First-principles data

Compound & Symmetry & Method & Result \\
\hline
cobalt palladium selenide CoPd$_2$Se$_4$ & No. 12 & DFT (r2SCAN) & Co atomic magnetic moment μ(Co) 1.07 Bohr magnetons \\
Ti-Co-Ni compound TiCoNi$_2$ & No. 123 & DFT (r2SCAN) & Ti atomic magnetic moment μ(Ti) -0.33 Bohr magnetons; Co atomic magnetic moment μ(Co) 0.95 Bohr magnetons; Ni atomic magnetic moment μ(Ni) 0.25 Bohr magnetons \\
lithium titanium oxide LiTiO$_2$ & No. 70 & r2SCAN+U & linear pressure coefficient of E$_g$ -49.5 meV/GPa; calculated band-gap deformation potential dE_g/d ln V 6.04 eV; calculated volume deformation potential of the minimum direct band gap 6.04 eV; volume scaling exponent of the magnetic moment 0.81; K 122 GPa \\
Sr-Mg-Au compound Sr$_6$MgAu & No. 38 & DFT (r2SCAN) & crystallographic density D$_x$ 3.35 g/cm3 \\
bismuth gallium rhodium sulfide BiGaRh$_2$S$_6$ & No. 11 & DFT (r2SCAN) & elastic constant C$_{44}$ 39.3 GPa; elastic constant C$_{55}$ 18.6 GPa; elastic constant C$_{66}$ 35.7 GPa; elastic constant C$_{15}$ -0.7 GPa; elastic constant C$_{25}$ -3.9 GPa; elastic constant C$_{35}$ -11.3 GPa \\
barium bismuth tantalum oxide Ba$_2$BiTaO$_6$ & No. 12 & r2SCAN shifted to the HSE06 gap + spin-orbit coupling & b-axis refractive index at 589 nm 2.34; principal refractive index at 589 nm (16° from a) 2.34; index of refraction at 589 nm for light polarized 20° from the c-axis 2.35 \\
C24H16Cd2N14O6 & P-1 & r2SCAN + spin-orbit coupling & valence-band spin splitting Δ$_v$ 0.00 meV; k-linear spin-splitting coefficient of the valence band 0.00 eV Å; spin splitting of the conduction band 0.00 meV; conduction-band spin-splitting constant α 0.00 eV Å \\
Sn$_2$Ge$_4$Te$_7$ & No. 166 & r2SCAN+rVV10 & ε″ (interband, 3 eV) 24; ε″ (interband, 5 eV) 4.7 \\
Zr-Cu-Al compound Zr$_3$Cu$_2$Al$_7$ & No. 166 & DFT (r2SCAN) & ε″ (interband, 3 eV) 18; ε″ (interband, 5 eV) 12 \\
BaLuAgSe3 & Cmcm & r2SCAN+rVV10 & 4d orbital population per Ag atom (occupied states) 9.8; centre of gravity of the occupied Ag 4d states with respect to the top of the valence band -4.09 eV; 5p orbital population per Ba atom (occupied states) 6.0; centre of gravity of the occupied Ba 5p states with respect to the top of the valence band -12.98 eV; 5d orbital population per Lu atom (occupied states) 1.9; 4f orbital population per Lu atom (occupied states) 14 \\
thorium uranium oxide ThU$_4$O$_{10}$ & No. 5 & r2SCAN+U & E$_f$ -3.81 eV/atom \\
Pd2AuIn2 & P4/mbm & DFT (r2SCAN) & density of states at the Fermi energy including spin-orbit interaction 0.35 per eV per atom \\
Hf-Ga compound Hf$_2$Ga & No. 140 & DFT (r2SCAN) & Hf 5d PDOS at E$_F$ (states/eV/Hf atom) 0.97; Ga 4s PDOS at E$_F$ (states/eV/Ga atom) 0.017; Ga 4p PDOS at E$_F$ (states/eV/Ga atom) 0.33 \\
Mg-Zr-Zn compound Mg$_2$ZrZn$_9$ & No. 166 & DFT (r2SCAN) & Zr 4d PDOS at E$_F$ (states/eV/Zr atom) 2.38; Zn 3d PDOS at E$_F$ (states/eV/Zn atom) 0.011 \\
strontium zinc antimonide SrZnSb & No. 12 & r2SCAN+rVV10 & ΔE(VB1–VB2) 0.55 eV \\
Ce2ONS & P3m1 & DFT (r2SCAN) & magnetization M 0.20 μB per atom \\
strontium cobalt uranium oxide Sr$_2$CoUO$_6$ & No. 14 & r2SCAN+U & magnetization M 0.00 μB per atom \\
thallium gallium fluoride Tl$_2$GaF$_8$ & No. 12 & DFT (r2SCAN) & light transmittance τ$_v$ of a 10 nm layer 99 %; width of the photon-energy range with hyperbolic dispersion 0.40 eV; average interband ε₂ between 800 and 2500 nm 3.0 \\
GdTeBr & No. 59 & r2SCAN+rVV10 & V/N 35.5 Å³/atom \\
Nb-Rh-Pt compound Nb$_6$RhPt$_5$ & No. 71 & DFT (r2SCAN) & modulus of rigidity (G) 121 GPa; E-modulus 312 GPa; Poisson's ratio 0.29; crystallographic density D$_x$ 14.1 g/cm3; K 247 GPa; elastic anisotropy (universal index) 1.1 \\
RbKNbF6 & P-31c & DFT (r2SCAN) & mean Bader charge on rubidium atoms 0.93 e; mean Bader charge on potassium atoms 0.92 e; mean Bader charge on niobium atoms 2.71 e; mean Bader charge on fluorine atoms -0.76 e \\
Sc-Zr compound Sc$_5$Zr & No. 38 & DFT (r2SCAN) & 3d orbital population per Sc atom (occupied states) 1.8; occupied Sc 3d band center relative to the Fermi level -0.92 eV; 4d orbital population per Zr atom (occupied states) 3.3; occupied Zr 4d band center relative to the Fermi level -1.00 eV \\
Tl2ReI2Cl4 & C2/m & r2SCAN+rVV10 & effective hole mass along a direction tilted 2° from the c axis 0.86 m₀; hole eff. mass (b direction) 2.8 m₀; hole effective mass at 2° from the normal to the bc plane 18 m₀ \\
V4ZnC2As & P-6m2 & DFT (r2SCAN) & CIE L* 79; colour parameter a* -1; CIELAB b* 2; C* 2 \\
Y-Co-Rh compound Y$_4$CoRh & No. 15 & DFT (r2SCAN) & V/N 24.9 Å³/atom \\
bismuth palladium oxide Bi$_4$PdO$_7$ & No. 12 & DFT (r2SCAN) & ΔE(VB1–VB2) 0.22 eV \\
Ta-Ni-Rh compound Ta$_6$NiRh & No. 200 & DFT (r2SCAN) & 5d orbital population per Ta atom (occupied states) 4.0; occupied Ta 5d band center relative to the Fermi level -2.41 eV; 3d orbital population per Ni atom (occupied states) 8.7; occupied Ni 3d band center relative to the Fermi level -2.28 eV; 4d orbital population per Rh atom (occupied states) 8.1; occupied Rh 4d band center relative to the Fermi level -3.47 eV \\
TiSeS & No. 10 & r2SCAN+rVV10 & volume-specific absorption cross-section σ$_{abs}$/V of a small sphere in H₂O (400–700 nm) 15 μm²/μm³; volume-specific absorption cross-section σ$_{abs}$/V of a small sphere in H₂O (700–1350 nm) 4.3 μm²/μm³ \\
MgTi2Ir3 & P4/mmm & DFT (r2SCAN) & volume-specific absorption cross-section σ$_{abs}$/V of a small sphere in H₂O (400–700 nm) 10 μm²/μm³; volume-specific absorption cross-section σ$_{abs}$/V of a small sphere in H₂O (700–1350 nm) 4.2 μm²/μm³ \\
Sc-Ir-Pt compound Sc$_4$IrPt$_5$ & No. 12 & DFT (r2SCAN) & Drude plasma energy ħΩ_p 4.00 eV; Fermi velocity v$_F$ (rms) 5.39 ×10⁵ m/s; ρ$_{0λ}$ product 17.6 ×10⁻¹⁶ Ω m²; minimum plasma energy ħω_p 3.32 eV; max. plasma freq. 4.49 eV; ρλ product along the best axis 14.4 ×10⁻¹⁶ Ω m² \\
Sr-Ca compound Sr$_5$Ca & No. 38 & DFT (r2SCAN) & Sr 4d PDOS at E$_F$ (states/eV/Sr atom) 0.41; Ca 3d PDOS at E$_F$ (states/eV/Ca atom) 0.33 \\
Sr-Ir-Cu compound SrIrCu$_3$ & No. 63 & DFT (r2SCAN) & resistivity × MFP, worst axis 26.3 ×10⁻¹⁶ Ω m² \\